cementite-type Pd3P, -1.6% strain applied along the [010] axis by AM05 => mean density of states in a window of roughly ±0.4 eV centred on E_F 0.381 states/eV per atom
Al1 B5 P6 (Amm2, no. 38) by DFT (LDA) => electron effective mass 0.17 m₀
Nb1 Te4 W1 (P-6m2, no. 187), +3.6% strain applied along the [1-100] axis by rev-vdW-DF2 => lattice constant a 3.691 Å, c 13.78 Å, crystal density 8.229 g/cm³, average nearest-neighbor distance ⟨d_NN⟩ 2.770 Å, minimum first-shell coordination distance d_min of Nb 2.793 Å, first-shell Nb bond distance (max.) 2.818 Å
Al1 O3 V1 (R3c, no. 161), FM state by DFT-PBE => E_form -2.53 eV atom⁻¹
Ta2NbWMo2 (Cmm2), +1% biaxial strain in the (100) plane by DFT-PBE => mean density of states in a window of roughly ±0.2 eV centred on E_F 0.698 states/eV per atom
Ge1 O8 Si2 Zr1 (P2/m, no. 10) by SCAN => hole conductivity effective mass (directional harmonic mean) 1.588 m₀
GeSe, sheet by DFT-PBE => calculated band gap 0.49 eV
C2 Si1 Zr1 (Cm, no. 8), pressurized to 1.5 GPa by optB86b-vdW => hole conductivity effective mass (directional harmonic mean) 1.609 m₀
ordered W0.125Mo0.875 (P2/m, no. 10) by PET-OMat-S (machine-learned potential) => E_form 0.00 eV atom⁻¹
C7 Si5 (Amm2, no. 38), pressurized to 1.5 GPa by rev-vdW-DF2 => lattice constant a 6.528 Å, b-axis lattice constant 2.826 Å, c 16.36 Å, crystal density 2.470 g/cm³, average nearest-neighbor distance ⟨d_NN⟩ 1.667 Å, minimum first-shell coordination distance d_min of C 1.437 Å
Ga1 Sb2 Tl1 (P4/mmm, no. 123), at the lattice parameters of TlGaBi2 by DFT-PBEsol => mean density of states in a window of roughly ±0.2 eV centred on E_F 0.604 states/eV per atom
C1 Mo1 N5 Nb5 (P3m1, no. 156), pressurized to 8 GPa by DFT-r2SCAN => lattice constant a 3.093 Å, c 15.18 Å, crystal density 8.482 g/cm³, average nearest-neighbor distance ⟨d_NN⟩ 2.174 Å, average distance from the Mo site to its 6 nearest neighbors 2.176 Å